harmonic transition-state theory on rev-vdW-DF2 gives the surface reaction NHN_ads → NH_ads + N_ads on single-crystal Rh(100) (remark: this method missed its lab check on barriers) a log10 of the forward rate coefficient in s⁻¹ at 200 °C of 4.9, a log10 of the forward rate coefficient in s⁻¹ at 300 °C of 6.3, a log10 of the forward rate coefficient in s⁻¹ at 400 °C of 7.4 and a lg(k_rev/s⁻¹) at 300 °C, site-normalised, unit coverages of -3.0.
TASK on r2SCAN geometries predicts that cubic BN (F-43m) with Zn on 3.12% of the B sites (2.7×10²¹ cm⁻³) (periodic array of neutral dopants, at the undoped r2SCAN lattice, no spin-orbit coupling) (remark: not checked against measurements; its carriers are neither clearly free nor bound) has a total magnetic moment per dopant of 0.90 μB, a magnetisation projected onto the Zn atom of 0.11 μB and a spin moment on the atoms adjacent to Zn of 0.36 μB.
r2SCAN meta-GGA gives one additional F atom incorporated in an amorphous Ta₅₀C₂₅N₂₅ matrix (for 50% equilibrium filling of the most stable site under ideal F₂ gas, averaged over the simulated samples) (remark: not checked against measurements; a site's energy may be too low, if the glass itself settled; a most stable site has a host atom moved to another place, and a lower one may have been missed; the glass itself settled at a site, which makes this unsure; a learned potential made the glass) a log₁₀ P (gas pressure P in bar) at 25 °C of -122.5, a log₁₀ P (gas pressure P in bar) at 100 °C of -96.1 and a log₁₀ P (gas pressure P in bar) at 400 °C of -49.6.
r2SCAN meta-GGA gives the Al-O pair (Al_C–O_C) in diamond (C) (charge -2, C1 symmetry, local vibrational mode: the only one, mainly a stretch of C-O) a ν_harm(¹⁸O) − ν_harm(¹⁶O) for isotopic substitution of the defect O of -39.5 cm^-1 and a change in harmonic vibrational frequency when carbon-13 replaces one carbon-12 atom 1.28 Å from the defect's oxygen of -27.8 cm^-1.
r2SCAN ΔSCF on r2SCAN+rVV10 geometries predicts that a surface N atom (bonded to 3 Ga, and to Al of the adsorbate; 0.1 Å above the adsorbate-free surface's top heavy atom) beside intact adsorbed AlMe3 on bare GaN (101̄0) substrate (adsorbed at a surface density of 1.01 × 10¹⁴ per cm²) (remark: its lab check passed, but had no case like this; partly dissociated, with a bond stretched by over 18%; at best metastable, as a reacted form is lower) has a BE(N 1s) relative to E_vac of the surface prior to adsorption (single-line experimental calibration) of 402.17 eV, an EB(N 1s) − EB(substrate N 1s) of 0.38 eV, a N 1s XPS shift due to initial-state effects, measured from the substrate's own peak of 0.22 eV and a final-state (screening) contribution to the N 1s binding energy shift from the substrate line of 0.16 eV.
DD-PBE0 on HSE06 geometries gives the Zn-H pair (Zn_Al–Hᵢ) in alpha-Al₂O₃ (R3̄c) (charge +1, spin 1/2, about C1 symmetry, nucleus: Al with 6 O at 1.84 to 1.95 Å, 1.93 Å from the atom with the most spin) a net unpaired spin inside the atomic Voronoi polyhedron of -0.005 electrons.
rev-vdW-DF2//r2SCAN+rVV10 predicts that the reaction O-H* + Si2Cl6 + H2O → O-Si(SiCl3)Cl2* + HCl + H2O (first ligand exchange; SiCl3 = trichlorosilyl) on α-cristobalite SiO2(101) with 4.9 single silanols per nm² (1.63 nm² cell) (remark: r2SCAN+rVV10 missed its lab check on barriers) has a barrier height ΔE‡ referenced to the adsorbed reactant state of 0.53 eV, a relative energy of the TS (separated reactants = 0) of -0.74 eV, a reverse barrier height measured from the adsorbed product state of 0.67 eV and an overall energy barrier including desorption (largest rise from any state to a subsequent one) of 0.94 eV.
HSE06 hybrid DFT gives vanadium (V, which isn't a vacancy) on Al's site in GaAl3P4 (P-43m) (an ordered alloy) (remark: less sure for a partly filled d or f shell; a charge may not be stable; this method missed its lab check) a (0/+) donor level above the valence band of 0.03 eV and a (0/+) donor level below the conduction band of 2.28 eV.
HSE06 on r2SCAN geometries predicts that a Zn atom (bonded to 4 O; 2.31 Å from the defect) at interstitial H (charge +1; as a hydroxyl; nearest metals Zn at 2.3 Å, In at 2.4 Å, Ga at 2.6 Å, In at 2.6 Å and Ga at 2.8 Å) in a-InGaZnO (In:Ga:Zn = 1:2:1) (remark: such values missed their lab check; a learned potential made the glass) has a nuclear quadrupole coupling constant C_Q of ⁶⁷Zn of 27.3 MHz.
rev-vdW-DF2 gives the elementary step N₂H₄* → NH₂NH* + H* on CO-covered Ru(0001) with 9.8 preadsorbed CO per nm² (A = 1.02 nm²) (remark: not checked against measurements) a ΔE_rxn (species adsorbed separately) of -0.48 eV.
harmonic transition-state theory on optB88-vdW//rev-vdW-DF2 gives the reaction Si3H8* + F* → SiH3SiH2SiH2* + HF* on Si-terminated TaSi2(10-12) precovered with 15.7 F per nm² (1.53 nm² cell) (remark: the same calculation in rev-vdW-DF2 missed its lab check on clean surfaces' barriers; the surface itself rearranges; the layer rearranges into a lower form than its reference; the layer has a lower arrangement that the search missed; the barrier may be far too high, as the path may not begin at the reactant's lowest pose; the layer rearranges into a higher form than its reference, and a lower one may exist; the search may have missed a lower arrangement of the layer; may include a further rebuilding of the surface) a lg(k_rev/s⁻¹) at 300 °C, site-normalised, unit coverages of -4.0.
B2GP-PLYP-D3(BJ)//ωB97X-D3(BJ) predicts that the gas-phase dissociative ionization e⁻ + MgCp(SMe) → MgCp + SMe⁺ (rearranged) + 2 e⁻ (remark: not checked against measurements) has a 0 K thermochemical threshold energy of 11.14 eV.